Calculated properties

Crystal & Symmetry & Case & measured & Method & Result \\
\hline
CaAl$_{2}$Se$_{4}$ & #66 & - & - & HSE & calculated VBM–CBM gap 3.9 eV \\
VFe3Si2 & P-3m1 & (11-20) surface & - & r²SCAN & surface energy σ 2.1 J/m2 \\
dolomite-type BaTi(BO3)2 & R-3 & - & - & r2SCAN with the gap of HSE06, with independent particles & film k at 193 nm 0.80; film RI at 193 nm 1.67 \\
Na$_{3}$HfTaSi$_{3}$O$_{12}$ & #9 & - & - & HSE & net spin moment 0.0 Bohr magnetons per atom \\
Ca3Al2O6 & I4/mmm & - & - & r²SCAN & maximum phonon frequency ω$_{max}$ at the Gamma point (no NAC) 779 cm-1; differential Raman cross-section per unit volume of the most intense peak between 120 and 400 cm⁻¹ 9.6 10⁻⁹ per cm and steradian; fraction of the full spectrum's integrated Raman intensity due to the strongest line from 120 to 400 cm⁻¹ 11 %; combined scattering efficiency of all Raman peaks from 120 to 400 cm⁻¹ (longitudinal optical phonons omitted) 38.0 10⁻⁹ per cm and steradian \\
(001) FeAl$_{4}$Si surface & #140 & non-spin-polarized & - & r²SCAN & WF 5.0 eV \\
BiRuTe & #14 & - & - & r2SCAN+rVV10 & lattice thermal conductivity along the a axis at 300 K from the Boltzmann transport equation with r2SCAN 11.97 W m-1 K-1; lattice thermal cond. κ$_{latt}$ ∥ b (T = 300 K, r2SCAN, Boltzmann eq.) 12.04 W m-1 K-1; lattice thermal conductivity along the c axis at 300 K (BTE, r2SCAN) 12.34 W m-1 K-1; cutoff MFP giving half of the total lattice thermal conductivity at 300 K by the BTE with the r2SCAN meta-GGA 133.8 nm; directionally averaged lattice thermal conductivity κ$_{l}$ at 300 K for a monoisotopic composition (Peierls–Boltzmann equation, r2SCAN) 12.17 W m-1 K-1; relative weight of four-phonon processes in the scattering of heat-conducting phonons at 300 K (r2SCAN Boltzmann transport) 2.0 % \\
chalcopyrite-type ZnSnSb$_{2}$ & - & - & - & Meep, on r2SCAN+rVV10 with the gap of HSE06 & photomask dense-line image contrast 92.2 %; mask's best-focus shift between two pitches 13.7 nm \\
Hf$_{3}$C$_{2}$O & #12 & - & - & GGA-PBEsol & incompressibility 235 GPa \\
Ag$_{2}$CdSiSe$_{3}$S & #8 & - & - & r²SCAN & heat of formation -0.5 eV per atom \\
InAl$_{2}$N$_{3}$ & #36 & - & - & HSE & calculated E$_{g}$^dir 3.55 eV; calculated electronic band gap E$_{g}$ with SOC included 3.55 eV; ρ$_{calc}$ 4.94 g/cc; energy above the convex hull of competing phases 34 meV atom⁻¹ \\
Cu2SiSe3 & Cc & - & density = 5.15 g/cm³ (β, monoclinic) & HSE & calculated E$_{g}$^dir 1.50 eV; calculated electronic band gap E$_{g}$ with SOC included 1.46 eV; ρ$_{calc}$ 5.16 g/cc; energy above the convex hull of competing phases -19 meV atom⁻¹ \\